DFT results

Compound & Space group & Method & Plasma frequency [eV] & Rms Fermi velocity [×10⁵ m/s] & Resistivity times mean free path [×10⁻¹⁶ Ω m²] & Lowest plasma frequency [eV] & Highest plasma frequency [eV] & Resistivity times mean free path along best axis [×10⁻¹⁶ Ω m²] \\
\hline
CaZn & Pnma, orthorhombic & DFT (r2SCAN) & 4.55 & 5.69 & 14.1 & 3.42 & 5.72 & 9.35 \\
BaIn2Sn6 & Immm, orthorhombic & DFT (r2SCAN) & 4.33 & 7.36 & 20.9 & 3.14 & 5.48 & 14.0 \\
Mg2Ga & Cmcm, orthorhombic & DFT (r2SCAN) & 6.68 & 9.95 & 11.9 & 5.09 & 8.00 & 9.28 \\
Y2Ir3Si & R-3m, rhombohedral & DFT (r2SCAN) & 4.41 & 4.73 & 12.6 & 3.80 & 5.43 & 8.44 \\